CaLu2S4 in C2/m; r²SCAN; magnetic moment per atom 0.0 μB per atom
LaAu3CdIn3 in Pmm2; r²SCAN; magnetic moment per atom 0.0 μB per atom
GaAl3 in Pm-3m; r²SCAN; magnetic moment per atom 0.0 μB per atom
K2HfAs6O12 in P-3; r²SCAN; magnetic moment per atom 0.0 μB per atom
Sc2TaMoC4 in P2/m; r²SCAN; magnetic moment per atom 0.0 μB per atom
MgP2O6 in C2; r²SCAN; magnetic moment per atom 0.0 μB per atom
Ba2ZnSi3 in P-6m2; r2SCAN+rVV10; magnetic moment per atom 0.0 μB per atom
Pt2SeS in P-4m2; r²SCAN; magnetic moment per atom 0.0 μB per atom